{"compound": "In₂Au₂SeS₃", "space_group": "C2, monoclinic", "method": "r2SCAN+D3(BJ)-ATM", "CBM effective mass [m_e]": 0.51}